Computed values

PET-OMat-S (machine-learned potential) gives a neutral S vacancy defect (site 3 of 4) in Zr3PtS4Te4 (space group Pm) (24-atom supercell, referenced to the pure elements) (remark: doubtful: it includes the strain energy of another functional's geometry) a defect formation enthalpy ΔHf of 3.43 eV.
rev-vdW-DF2 gives a neutral W-on-Te antisite in WMoSe3Te (space group P3m1) (24-atom cell, from the pure elements) a defect formation enthalpy ΔHf of 4.48 eV.
DFT-r2SCAN predicts that a neutral N vacancy defect (site 1 of 2) in ScAlN2 (space group Pna21) (32-atom supercell, referenced to the pure elements) has a defect formation enthalpy ΔHf of 4.89 eV.
PET-OMat-S (machine-learned potential) gives a neutral Ge vacancy defect (site 5 of 7) in Ge7Si3 (space group R3m) (40-atom supercell, Ge-rich conditions) a defect formation enthalpy ΔHf of 2.23 eV.